optB88-vdW gives C₂TaV (P4/mmm) (keeping the TaNbC₂ lattice) a mean density of states in a window of roughly ±0.2 eV centred on EF of 0.602 states/eV per atom, a Fermi velocity averaged over the Fermi surface of 4.490 10⁵ m/s, a GH of 159.5 GPa, a Hill-averaged Young's modulus of 378.4 GPa, a stiffness matrix element C11 of 423.1 GPa and a stiffness matrix element C12 of 92.73 GPa.

PBE predicts that A15 AuZr₃ ((110)-plane biaxial strain: +2%, cell clamped out of plane) has a mean density of states in a window of roughly ±0.2 eV centred on EF of 1.123 states/eV per atom, an E_strain of 13.21 meV atom⁻¹ and an average in-plane normal stress (+ tensile, − compressive) of 4.810 GPa.

r2SCAN predicts that Ge₂Si₂Ti₃V (Pmmm) (biaxial ε∥ = -0.8%, (001) plane) (remark: doubtful: the average over energy may be far from the value at the Fermi level itself, and can even change the other way) has a mean density of states in a window of roughly ±0.2 eV centred on EF of 0.585 states/eV per atom.

PET-OMAD-S (machine-learned potential) gives BaClF (F4̄3m) (keeping the SrFCl lattice) (remark: without LO-TO splitting) a highest-frequency Γ mode without LO–TO splitting of 265 cm⁻¹.

PBE predicts that CdCu₂F₈Zn (Cccm) has a theoretical density of 5.270 g/cc, an average nearest-neighbor distance ⟨dNN⟩ of 1.980 Å, a lattice parameter a of 7.444 Å, a lattice parameter b of 10.24 Å and a lattice constant c of 7.557 Å.

PBE gives InAlP2 (P-4m2) a harmonic mean of the directional hole effective masses of 0.244 m0.

PBEsol gives AlGaNa₂O₄ (C2/m) a lattice parameter a of 10.78 Å, a lattice parameter b of 2.931 Å, a lattice constant c of 5.087 Å, a theoretical density of 4.323 g/cc, an average nearest-neighbor distance ⟨dNN⟩ of 2.056 Å and a β (conventional cell) of 99.09 deg.

PBE predicts that Cd₂O₆SnTi (R3) has a calculated smallest direct gap of 2.402 eV.